DFT results

[DFT-r2SCAN] BiCu2LaO2Se2 (P4mm): wavenumber of the lowest-lying optical phonon at the Brillouin zone centre (negative if imaginary) = 43.39 1/cm